Calculated properties

compound	symmetry	system	theory	result
monoclinic Cs2SrPb2Se4	C2/m	Cs_{i}^× defect, 27 atoms/cell	HSE06 hybrid DFT	theoretical largest spacing between adjacent energy levels near the Fermi level 1.507 eV; theoretical occupied-unoccupied gap 0.000 eV
ScPdSi	P-6m2	(11-20) surface, 4.2 Å film	HSE06 hybrid DFT	density of electronic states g(E) within roughly 0.2 eV on either side of the Fermi level 0.430 states/eV per atom